Calculated properties

Formula	Space group	Method	Lowest optical phonon at the zone centre (negative if imaginary) [cm⁻¹]
rhombohedral Sc₃In₃WO₁₂	R3, No. 146	CHGNet 0.3.0+D3(BJ) (machine-learned potential)	91.28
half-Heusler TiNiGe	-	DFT-LDA	250.7
tetragonal Sr₂CaAl₇	P4̄m2, No. 115	MACE-MPA-0 (machine-learned potential)	59.78
IrCo4Ni3	P3m1	GGA-PBEsol	51.48